Computed values

## WFe2 (20-21) in P63/mmc
r2SCAN results
surface energy per unit area: 3.0 J m⁻²

## Li3Be2As2Cl (103) in I4/mmm
r2SCAN results
surface energy per unit area: 0.5 J m⁻²

## V2NiCuSi2 (012) in Pmn21
r2SCAN results
surface energy per unit area: 2.4 J m⁻²

## Mn3ReO8 (11-22) in P-3m1
r2SCAN results
surface energy per unit area: 0.8 J m⁻²

## LiZr2N3 (0001) in P-3m1
r2SCAN results
surface energy per unit area: 0.8 J m⁻²

## CuAu-ordered InGaSb2 in P-4m2, (100) surface
r²SCAN+rVV10 results
surface energy per unit area: 0.6 J m⁻²

## CdIn2GeAs4 (110) in I-4
r²SCAN+rVV10 results
surface energy per unit area: 0.7 J m⁻²

## TeO3 (021) in C2/c
r2SCAN results
remark: may be polar
surface energy per unit area: 0.5 J m⁻²

## YNi2 in Fd-3m, (331) surface, no spin
r2SCAN results
surface energy per unit area: 1.6 J m⁻²

## Li7SbTe2 in Imm2, (100) surface
r2SCAN results
surface energy per unit area: 0.5 J m⁻²

## Zr4PtSi4 (30-2) in P21/c
r2SCAN results
surface energy per unit area: 1.7 J m⁻²

## NbBeB (10-11) in P-6m2
r2SCAN results
surface energy per unit area: 3.3 J m⁻²